Simulation summary

| Formula | System | Theory | Remark | Result |
|---|---|---|---|---|
| amorphous InZnO_x (In/Zn = 1/1) | In atom (bonded to 5 O; 2.62 Å from the defect) at an O vacancy (charge 0; the missing O was bonded to 2 In and 2 Zn; nearest metals In at 1.4 Å, Zn at 1.7 Å, In at 2.6 Å, Zn at 2.7 Å and Zn at 3.0 Å) | HSE06 on r²SCAN geometries | such values missed their lab check, which had only other elements; a learned potential made the glass; it may ionize in a larger cell | quadrupole coupling C_Q of ¹¹⁵In -171 MHz |
| amorphous InGaZnO_x (In/Ga/Zn molar ratio 5/1/6) | In atom (with a share of the trapped electrons; neighbours O at 2.09, 2.25 and 2.32 Å; H at 2.21 Å; nearest metal In at 2.88 Å; 1.92 Å from the defect) at an O vacancy with one H 2.5 Å away (charge -1; as H on metal; the missing O was bonded to 3 In; the metals nearest to the vacant site are In at 1.9 Å, In at 2.2 Å, In at 2.4 Å, In at 2.5 Å and Ga at 3.6 Å) | r²SCAN | such values missed their lab check, which had only other elements; a learned potential made the glass; it may ionize in a larger cell; metals trap two of the electrons, and in HSE06 such forms are almost never as stable as charge +1; includes a lasting rearrangement of the glass | quadrupole coupling C_Q of ¹¹⁵In -372 MHz; field-gradient asymmetry η 0.52 |
| amorphous InGaO_x (In/Ga = 1/2) | In atom (neighbours O at 2.08, 2.08, 2.11, 2.12 and 2.24 Å; nearest metal Ga at 2.91 Å; 2.49 Å from the defect) at an O vacancy (charge +2; the missing O was bonded to 2 In and 1 Ga; nearest metals Ga at 2.2 Å, In at 2.5 Å, Ga at 2.5 Å, In at 2.9 Å and In at 3.5 Å) | r²SCAN | such values missed their lab check, which had only other elements; a learned potential made the glass; the sign means little, as η is near 1 | quadrupole coupling C_Q of ¹¹⁵In -206 MHz; field-gradient asymmetry η 0.92 |
| amorphous In-Ga-Zn oxide (In:Ga:Zn = 4:1:1) | In atom (bonded to 6 O; 3.37 Å from the defect) at an O vacancy holding one H (charge -1; as H on metal; the missing O was bonded to 3 In; nearest metals In at 1.4 Å, In at 2.2 Å, In at 2.6 Å, In at 3.6 Å and Ga at 3.8 Å) | HSE06 on r²SCAN geometries | such values missed their lab check, which had only other elements; a learned potential made the glass; metals trap two of the electrons, and in HSE06 such forms are almost never as stable as charge +1; includes a lasting rearrangement of the glass | quadrupole coupling C_Q of ¹¹⁵In -168 MHz |
| amorphous InGaZnO_x (In/Ga/Zn molar ratio 2/3/1) | In atom (bonded to 6 O; 2.61 Å from the defect) at interstitial H (charge -1; as a hydroxyl; nearest metals Ga at 2.5 Å, In at 2.6 Å, In at 2.7 Å, In at 3.0 Å and In at 3.2 Å) | r²SCAN | such values missed their lab check, which had only other elements; a learned potential made the glass; it may ionize in a larger cell; metals trap two of the electrons, and in HSE06 such forms are almost never as stable as charge +1 | quadrupole coupling C_Q of ¹¹⁵In -112 MHz; field-gradient asymmetry η 0.08 |
| amorphous InGaZnO_x (In/Ga/Zn molar ratio 2/1/3) | In atom (bonded to 5 O at 2.14 to 2.16 Å), pristine structure from quench run 5 | HSE06 on r²SCAN geometries | such values missed their lab check, which had only other elements; a learned potential made the glass | quadrupole coupling C_Q of ¹¹⁵In 249 MHz |
| amorphous InGaZnO_x (In/Ga/Zn molar ratio 3/1/1) | In atom (bonded to 6 O at 2.11 to 2.25 Å), pristine structure from quench run 8 | HSE06 on r²SCAN geometries | such values missed their lab check, which had only other elements; a learned potential made the glass | quadrupole coupling C_Q of ¹¹⁵In -128 MHz |
| amorphous InZnO_x (In/Zn = 5/1) | In atom (neighbours O at 2.07, 2.14, 2.17, 2.22 and 2.34 Å; H at 1.82 Å; nearest metal In at 3.17 Å; 1.82 Å from the defect) at interstitial H (charge -1; as H on metal; nearest metals In at 1.8 Å, In at 1.9 Å, Zn at 2.2 Å, Zn at 3.5 Å and In at 3.5 Å) | HSE06 on r²SCAN geometries | such values missed their lab check, which had only other elements; a learned potential made the glass; usually not the lowest form at this charge | quadrupole coupling C_Q of ¹¹⁵In 150 MHz; field-gradient asymmetry η 0.53 |